| Formula | Space group | Case | Functional | Remark | Result |
|---|---|---|---|---|---|
| bare GaAs(110) | - | etch step *AsH2 + *AsH → *As + AsH3(g) (AsH3 forming from AsH2 and a neighbouring AsH; once the site has reacted with 3 HF), 1.35 nm² cell | r²SCAN+rVV10 | its k-points omit Γ, so the gap may be too wide; the product's form varies between like surfaces; the reference surface relaxed to a lower form | highest occupied level of the slab (after the step, with any gaseous product gone, relative to vacuum) -6.12 eV; lowest unoccupied level of the slab (after the step, with any gaseous product gone, relative to vacuum) -4.38 eV |
| rhombohedral BaTiO3 | R3m | Co on Ba's site | HSE06 | a further charge may be stable; this method missed its lab check | highest stable charge 3 e; lowest stable charge -1 e |
| wurtzite GaN | P63mc | Sc on Ga's site next to a vacancy of N, charge -1, spin 1, about Cs symmetry, nucleus: N with 4 Ga at 1.94 to 2.00 Å, 3.14 Å from the atom with the most spin | HSE06 | the ground state is unsure | isotropic ¹⁴N hyperfine coupling a 20.9 MHz; axial ¹⁴N hyperfine coupling b (A∥ = a + 2b) 1.72 MHz; quadrupole coupling eQVzz/h of ¹⁴N 0.34 MHz; field-gradient asymmetry η 0.76; net spin on the atom (in its Voronoi cell) 0.085 electrons; net s spin on the atom (in its PAW sphere) 0.014 electrons |
| atomic F on the Al/Rh-terminated RhAl(110) surface | - | the most weakly bound atom of an adsorbed layer of 10.6 F atoms/nm² (8 per cell), with the others left on the surface, most stable site | rev-vdW-DF2 | the layer reconstructs the surface, and other reconstructions may be lower; metastable, as a structure with another adatom moved lies lower | largest displacement of a host atom (in the cell, from all its F atoms together) 1.50 Å; strain energy of the host lattice (in the cell, from all its F atoms together) 4.63 eV |
| diamond cubic Si | Fd-3m | Au on Si's site next to interstitial Li, charge 0, spin 1, about C3v symmetry, nucleus: Si with 4 Si at 2.33 to 2.36 Å, 3.8 Å from the atom with the most spin, mean of 3 alike | r²SCAN on HSE06 geometries | the ground state is unsure; the isotropic part lacks core polarization | isotropic ²⁹Si hyperfine coupling a -9.49 MHz; axial ²⁹Si hyperfine coupling b (A∥ = a + 2b) -1.82 MHz |
| SiH<sub>4</sub> adsorbed on Ni/Si-terminated NiSi(111) precovered with 1.3 iPr-amd per nm² | - | 1.54 nm² cell, iPr-amd: N,N'-diisopropylacetamidinate | r²SCAN+rVV10//rev-vdW-DF2 | the same calculation in rev-vdW-DF2 missed its lab check on clean surfaces; an adsorbed state may be short-lived; the clean surface's cell may differ in width | change in adsorption energy from the clean surface (positive if weaker) -0.04 eV |
| Ti(0001) with 3.4×10¹⁴ Br/cm² on its terrace | - | etch step *TiBr2 + *Br → TiBr3(g) (the Ti is an adatom, and takes Br from the terrace), 1.19 nm² cell | RPBE//r²SCAN+rVV10 | not checked against measurements; a higher saddle may lie on the way; its electronic state is in doubt; r2SCAN+rVV10's magnetism here may be an artefact; the open-shell product is less sure | overall barrier (largest rise from any state to a later one, desorption included) 3.47 eV |
| the reaction Rh(acac)(CO)2* → Rh(CO)2* + acac* on Rh(211) precovered with 11.2 H per nm² | - | 1.78 nm² cell, acac: acetylacetonate | harmonic transition-state theory on optB88-vdW//rev-vdW-DF2 | the same calculation in rev-vdW-DF2 missed its lab check on clean surfaces' barriers; may be too fast, as any rise to the separated fragments isn't counted | log10 of the forward rate constant in s⁻¹ (200 °C) 8.5; log10 of the forward rate constant in s⁻¹ (300 °C) 9.2; log10 of the forward rate constant in s⁻¹ (400 °C) 9.7; log10 of the reaction probability per collision from the gas (300 °C, if the layer doesn't block it) 0.0 |
| Ga<sub>2</sub>O<sub>3</sub> with an amorphous structure | - | O atom (of a hydroxyl; neighbours Ga at 1.85 Å (which has 4 O), Ga at 1.93 Å (5 O); H at 1.021 Å; 1.02 Å from the defect) at interstitial H (charge +1; as a hydroxyl; nearest metals Ga at 2.3 Å, Ga at 2.3 Å, Ga at 2.5 Å, Ga at 2.5 Å and Ga at 3.1 Å) | r²SCAN | not checked against measurements; a learned potential made the glass; without the cell's charged background, about 0.2 eV higher per unit of positive charge; with the core hole its sign may differ | initial-state O 1s binding-energy shift (relative to its element's mean in the defect-free film) 0.31 eV; initial-state O 1s binding-energy shift (relative to the same atom without the defect) 0.83 eV |
| Mo(110)-(2×1)-O, 0.5 ML O in threefold hollow sites | - | one impact of a neutral 50 eV Ar atom, incident along the normal, aimed at a point 0.1 Å from the middle of the widest gap between the top atoms, on a line that passes 1.57 Å from Mo 0.1 Å below the top and 1.60 Å from Mo 0.1 Å below the top, slab at 0 K, depths below the host's highest atom, negative above it | r²SCAN molecular dynamics | one trajectory, not a mean | kinetic energy of the projectile (at 132 fs) 7.28 eV |
| the aqueous cleavage of the Si-O bond of SiF3-OZr(OH)3 (a cluster model of a silicate of Zr) by HF2⁻ | - | 3 further explicit waters, etchant at 1 mol/L, associative path | ωB97M-V/SMD//B3LYP-D4 | this method missed its lab check; includes the metal's uptake of water; the metal may hold too few waters; forms with a further bridge, which can be much lower, were left out | Gibbs energy of the reactant complex relative to the separated reactants (25 °C) -38.6 kJ/mol; Gibbs energy of the first transition state relative to the separated reactants (Si-F forms, 25 °C) -31.8 kJ/mol; Gibbs energy of the first intermediate relative to the separated reactants (adduct, 25 °C) -69.3 kJ/mol; Gibbs energy of the second transition state relative to the separated reactants (H transfer, 25 °C) -42.4 kJ/mol; Gibbs energy of the second intermediate relative to the separated reactants (adduct, 25 °C) -52.5 kJ/mol; Gibbs energy of the third transition state relative to the separated reactants (Si-F forms, 25 °C) -32.0 kJ/mol |
| unsupported 4-cation-layer slab model of the rutile (P42/mnm) SnO<sub>2</sub> (110) surface | - | 2×1 cell, with 1 × (3 O replaced by 2 N) on each face per 43 Å² cell | PBEsol on r²SCAN+rVV10 geometries | not checked against measurements | surface energy (mean of both faces, relative to the crystal and free NH3 and H2O at 0 K) 2.30 J/m²; energy relative to the bulk rutile (P42/mnm) phase and free NH3 and H2O at 0 K 770.9 meV per cation; energy change from the bare film (per 3 O replaced by 2 N, taking up NH3 and giving off H2O, negative if favorable) 3.118 eV; magnitude of the difference between its faces' vacuum levels 0.00 eV |